MgSbSe2I (C2/m), (010) surface, 6.1 Å film by DFT (PBEsol) → specific surface energy 0.5 J m⁻²
ordered Zr0.25Ti0.75V2 (P3m1), substitutional Fe on the vanadium site (Fe_V) (site 1 of 4), 1 in 24 by DFT (PBEsol) → substitutional energy -1.3 eV